{"compound": "In2O3 (Ia-3) with Nb on 3.12% of the In sites (9.5×10²⁰ cm⁻³)", "system": "periodic array of neutral dopants, site beside 6 O, at the undoped r2SCAN lattice, site symmetry 2, no spin-orbit coupling", "method": "r²SCAN", "remark": "not checked against measurements; another form is close in energy, and other methods may prefer it", "mean energy of the second-lowest Nb d level in the conduction band (above the valence band edge) [eV]": 4.37, "bottom of the second-lowest Nb d level in the conduction band (above the valence band edge) [eV]": 4.27, "top of the second-lowest Nb d level in the conduction band (above the valence band edge) [eV]": 4.46, "filling of the second-lowest Nb d level in the conduction band [%]": 0.0, "share on Nb of the second-lowest Nb d level in the conduction band [%]": 49}